Computed values

[r2SCAN meta-GGA] Σ9 (111)/(-1-15)[1-10] asymmetric tilt grain boundary in diamond-cubic C (remark: the boundary was relaxed in a higher electronic state): shortest C-C distance = 1.45 Å